Computed values

* amorphous InGaZnO$_{4}$ generated with a cooling rate of 270 K/ps, In atom (bonded to 6 O; 3.64 Å from the defect) at an O vacancy (charge +2; the missing O was bonded to 1 In and 2 Ga; nearest metals Ga at 2.1 Å, In at 2.2 Å, Ga at 2.4 Å, Zn at 3.0 Å and Ga at 3.0 Å): DFT-r2SCAN (remark: such values missed their lab check, which had only other elements; a learned potential made the glass; includes a lasting rearrangement of the glass) ¹¹⁵In nuclear quadrupole coupling constant (C_Q) 191 MHz, electric field gradient asymmetry parameter 0.80